Simulation summary

[RPBE//r²SCAN+rVV10] 3.6 O atoms nm⁻² on initially bare CoSi2(111) ending in a Si-Co-Si trilayer, removal of one surface atom as CoO(g), 1.10 nm² cell (remark: not checked against measurements; a rebuilt layer, which a real surface needn't reach; an upper bound): E_removal (easiest site found, any ligands from the surface) = 7.00 eV
[r²SCAN+rVV10//rev-vdW-DF2] reaction Ni(iPr-amd)2(g) + Al(CH3CH(CH2)CH3)3(g) → NiAl(s) + HiPr-amd(g) + 2 CH3C(CH2)CH3(g) + CH3CHCH2(g) + 2 CH3CCH(g) + CH3CN(g) + HCN(g) + 9/2 H2(g), HiPr-amd: N,N'-diisopropylacetamidine, iPr-amd: N,N'-diisopropylacetamidinate (remark: this method missed its lab check, putting depositions too far uphill): ΔEel for the reaction = 9.26 eV, reaction free energy ΔG(T = 200 °C, pi = 1 bar for each gas) = 0.07 eV, reaction free energy ΔG(T = 300 °C, pi = 1 bar for each gas) = -1.54 eV, reaction free energy ΔG(T = 400 °C, pi = 1 bar for each gas) = -3.15 eV
[r²SCAN] hexagonal zirconium diboride [#191], vacancy-mediated Li diffusion, on Zr's site, paired with a vacancy of Zr (remark: this method missed its lab check; may not be converged with the cell's size; a lower, disordered structure isn't counted): Ea for diffusion at constant cv = 4.94 eV
[HSE06 on r²SCAN geometries] amorphous GaZnO_x (Ga/Zn = 1/2), O atom (bonded to 1 Ga and 2 Zn; 2.90 Å from the defect) at interstitial H (charge +1; as a hydroxyl; nearest metals Zn at 2.2 Å, Ga at 2.5 Å, Zn at 2.5 Å, Zn at 2.9 Å and Ga at 3.0 Å) (remark: such values missed their lab check; a learned potential made the glass): ¹⁷O quadrupole coupling constant (C_Q) = 4.64 MHz